Formula  Space group  Method  Remark  Energy of mixing from SnSe and MgSe in the Fm-3m structure [meV/atom]
Mg3SnSe4  Pm-3m  MACE-MPA-0 (machine-learned potential)  doubtful: the cell and its end members may not have kept one structure  69.40